compound	symmetry	method	calculated bandgap [eV]
Pt5Re	P-62m	DFT-PBEsol	0.0
ordered SrSe0.25Te0.75	Cmmm	DFT-PBEsol	1.6
Mo4S6TeSe	P1	r2SCAN+D3(BJ)	0.9
Al6Ta	C2/m	hybrid DFT (HSE06)	0.0